Calculated properties

β-Si3N4 (P6_3/m), substitutional rhodium on the silicon site | r2SCAN with HSE06 band edges (remark: less sure for a partly filled d or f shell; the host's gap may be too narrow) | trap level Et − Ev (+/0) 1.40 eV | trap depth Ec − Et (+/0) 4.37 eV | trap level Et − Ev (0/−) 2.42 eV | trap depth Ec − Et (0/−) 3.34 eV | trap level Et − Ev (−/2−) 3.56 eV | trap depth Ec − Et (−/2−) 2.21 eV
an adatom of Hf on free-standing monolayer 2H-MoSe2 | rev-vdW-DF2 (remark: the same atoms are lower as another defect; such values missed their lab check) | trap level Et − Ev (+/0) 0.62 eV | trap depth Ec − Et (+/0) 0.87 eV | (+1/0) charge transition level relative to the vacuum level -4.91 eV | trap level Et − Ev (0/−) 1.49 eV | trap depth Ec − Et (0/−) 0.00 eV | (0/-1) charge transition level relative to the vacuum level -4.04 eV
4H-SiC, interstitial oxygen atom, lowest-energy configuration for each charge state | HSE06 (remark: not checked against measurements) | trap level Et − Ev (0/2−) 2.49 eV | pressure coefficient of the (0/-2) transition level relative to the valence band maximum 1 meV/GPa | ∂(E_CBM − ε(0/-2))/∂P 1 meV/GPa
diamond cubic Si, substitutional rhodium | G0W0 from r2SCAN + r2SCAN relaxation energies (remark: not converged with the cell's size; less sure for a partly filled d or f shell; a charge may not be stable; not checked against measurements) | trap level Et − Ev (0/−) 1.18 eV [measured: Si (Fd-3m): defect level below the conduction band = 0.33 eV (for Rh, acceptor, substitutional, hydrogenated sample)]
monoclinic HfO2 (P21/c), Mg on Hf's site next to a vacancy of O, in its lowest form at each charge | HSE06 (remark: its two charges lie on unlike sites or axes; not checked against measurements) | trap level Et − Ev (−/2−) 4.99 eV | pressure coefficient of the (-1/-2) transition level relative to the valence band maximum 7 meV/GPa | ∂(E_CBM − ε(-1/-2))/∂P -6 meV/GPa
monoclinic Ga2O3, substitutional tungsten on the gallium site, lowest-energy configuration for each charge state | HSE06 (remark: not checked against measurements) | trap level Et − Ev (2+/+) 2.99 eV | pressure coefficient of the (+2/+1) transition level relative to the valence band maximum 3 meV/GPa | ∂(E_CBM − ε(+2/+1))/∂P 43 meV/GPa
ZnInGaO4 (R3m), Sr on Ga's site | DD-RSH-CAM (remark: a lower state may be missing; the host's gap may be too wide; this method missed its lab check) | trap level Et − Ev (0/−) 2.05 eV | trap depth Ec − Et (0/−) 2.41 eV
vanadium on Mo's site in free-standing monolayer MoS2 (2H) under 2% biaxial compression | HSE06 (remark: such values missed their lab check) | trap level Et − Ev (+/0) -0.17 eV | trap depth Ec − Et (+/0) 2.67 eV | (+1/0) charge transition level relative to the vacuum level -6.46 eV | trap level Et − Ev (0/−) 0.70 eV | trap depth Ec − Et (0/−) 1.80 eV | (0/-1) charge transition level relative to the vacuum level -5.58 eV